Calculated properties

formula  space group  case  method  distance from the Sn atom to its nearest neighbour, Ge (charge -1) [Å]  displacement of the Sn atom from the lattice site (charge -1) [Å]  distance from the Sn atom to its nearest neighbour, Ge (charge -2) [Å]  displacement of the Sn atom from the lattice site (charge -2) [Å]
Ge₄Se₃S  P1̄, #2  Sn_Se center, ordered compound, not a random alloy, Wyckoff site 2i, 3 × Ge at d_avg = 2.57 Å  DD-RSH-CAM  2.70  0.14  2.69  0.06